Computed values

compound & space group & theory & result \\
\hline
RbTiF4 & Cmcm & r²SCAN+U & distance to the next valence band of its spin 0.00 eV \\
Ti6Rh2N & P21/c & r²SCAN & mean interband ε2 from 800 to 2500 nm 38 \\